Simulation summary

[r2SCAN+rVV10 with its own Born charges and ε∞] perovskite LaAlO3, (001) film at +3% biaxial strain, space group Imma, pseudocubic axes a ≤ b, single domain at 0 K and fixed strain (remark: not checked against measurements): static dielectric tensor component ε_aa = 35.4, static relative permittivity along the b axis = 35.4, static dielectric tensor component ε_cc = 23.0
[DFT (PBEsol)] perovskite LaGaO3, stress-free, space group Pnma, pseudocubic axes a ≤ b ≤ c, single domain at 0 K and fixed strain: static dielectric tensor component ε_aa = 25.8, static relative permittivity along the b axis = 27.7, static dielectric tensor component ε_cc = 27.7
[r2SCAN+rVV10 with its own Born charges and ε∞] rutile TiO2, (100) film strained 25% of the way to the lattice of MoO2, space group Pnnm, the ideal rutile cell's axes, single domain at 0 K and fixed strain (remark: this method missed its lab check; undoped rutile TiO2 comes out much too soft): static dielectric tensor component ε_aa = 194, static relative permittivity along the b axis = 249, static dielectric tensor component ε_cc = 270
[DFT (PBEsol)] KTaO3 (perovskite), stress-free, space group Pm-3m, pseudocubic axes a ≤ b ≤ c, single domain at 0 K and fixed strain (remark: the same calculation in r2SCAN+rVV10 missed its lab check; the soft mode is very sensitive to the pseudopotentials): static dielectric tensor component ε_aa = 321, static relative permittivity along the b axis = 335, static dielectric tensor component ε_cc = 335
[r2SCAN+rVV10 with its own Born charges and ε∞] Al-doped anatase TiO2 with 2 Al substituting for Ti and 1 oxygen vacancy per 8 formula units, lowest arrangement found, (001) film at 0% biaxial strain, space group P-1, the ideal anatase cell's axes a ≤ b, single domain at 0 K and fixed strain (remark: this method missed its lab check; the anatase cell is partly reconstructed): static dielectric tensor component ε_aa = 15.1, static relative permittivity along the b axis = 20.7, static dielectric tensor component ε_cc = 17.7
[DFT-LDA] GdAlO3 (perovskite), fully relaxed Pnma, axes a_pc ≤ b_pc ≤ c_pc, single-domain response at 0 K and constant strain: static dielectric tensor component ε_aa = 16.0, static relative permittivity along the b axis = 17.0, static dielectric tensor component ε_cc = 17.0
[r2SCAN+rVV10 with its own Born charges and ε∞] TiO2 (rutile phase, 8-f.u. supercell, 1 Ti replaced with Hf), (110) film clamped to the lattice of IrO2, space group Imm2, the ideal rutile cell's axes a ≤ b, single domain at 0 K and fixed strain (remark: this method missed its lab check; functionals give different space groups; for one orientation of the dopants; the cell is polar, so this may be a frozen ferroelectric's response; undoped rutile TiO2 comes out much too soft): static dielectric tensor component ε_aa = 347, static relative permittivity along the b axis = 347, static dielectric tensor component ε_cc = 117
[r2SCAN+rVV10 with PBEsol's Born charges and ε∞] CdTiO3 (perovskite), stress-free, space group Pna21, pseudocubic axes a ≤ b ≤ c, single domain at 0 K and fixed strain (remark: this method missed its lab check; the cell is polar, so this may be a frozen ferroelectric's response): static dielectric tensor component ε_aa = 194, static relative permittivity along the b axis = 194, static dielectric tensor component ε_cc = 112
[r2SCAN+rVV10 with its own Born charges and ε∞] (Al + Ta)-doped rutile TiO2 (8-f.u. cell, Ti sites substituted with 1 Al and 1 Ta), lowest in energy of the configurations sampled, (110) film fully strained on RuO2, Cm structure, undistorted rutile axes a ≤ b, monodomain at 0 K with strain held fixed (remark: this method missed its lab check; for one orientation of the dopants; the cell is polar, so this may be a frozen ferroelectric's response; undoped rutile TiO2 comes out much too soft): static dielectric tensor component ε_aa = 88.8, static relative permittivity along the b axis = 88.8, static dielectric tensor component ε_cc = 143
[r2SCAN+rVV10 with PBEsol's Born charges and ε∞] NdLuO3 (perovskite), fully relaxed Pnma, axes a_pc ≤ b_pc ≤ c_pc, single-domain response at 0 K and constant strain: static dielectric tensor component ε_aa = 22.7, static relative permittivity along the b axis = 22.7, static dielectric tensor component ε_cc = 28.0
[r2SCAN+rVV10 with PBEsol's Born charges and ε∞] GeO2 (rutile), stress-free, space group P42/mnm, the ideal rutile cell's axes a ≤ b, single domain at 0 K and fixed strain (remark: this method missed its lab check): static dielectric tensor component ε_aa = 13.9, static relative permittivity along the b axis = 13.9, static dielectric tensor component ε_cc = 10.6
[r2SCAN+rVV10 with its own Born charges and ε∞] RP Sr2TiO4, stress-free, space group I4/mmm, the ideal Ruddlesden-Popper cell's axes a ≤ b, single domain at 0 K and fixed strain (remark: this method missed its lab check): static dielectric tensor component ε_aa = 67.1, static relative permittivity along the b axis = 67.1, static dielectric tensor component ε_cc = 18.2